{"formula": "C15 YCo2", "xc": "DFT-r2SCAN", "remark": "without LO-TO splitting", "top optical phonon [cm⁻¹]": 248}